Calculated properties

We ran PET-OMat-S+D3(BJ) (machine-learned potential) on a neutral native Hf interstitial (Hf_i) in HfZrS3Te (P2/m) (24-atom cell, from the pure elements) and found that its defect formation energy is -1.96 eV.